Q: What does DFT (r2SCAN) give for Zr$_5$Zn$_3$In (P6$_3$/mcm, hexagonal)?
A: The plasma energy ħω_p is 2.04 eV, the RMS Fermi velocity is 2.06 ×10⁵ m/s, the ρλ is 28.0 ×10⁻¹⁶ Ω m², the minimum plasma frequency is 1.45 eV, the maximum plasma frequency is 2.88 eV and the electrical resistivity times electron mean free path (ρ·λ) for transport along the best axis is 14.8 ×10⁻¹⁶ Ω m².

Q: What does DFT (r2SCAN) give for NbNiRhIr (Pmmm, orthorhombic)?
A: The plasma energy ħω_p is 4.29 eV, the RMS Fermi velocity is 5.14 ×10⁵ m/s, the ρλ is 15.0 ×10⁻¹⁶ Ω m², the minimum plasma frequency is 3.85 eV, the maximum plasma frequency is 4.63 eV and the electrical resistivity times electron mean free path (ρ·λ) for transport along the best axis is 13.3 ×10⁻¹⁶ Ω m².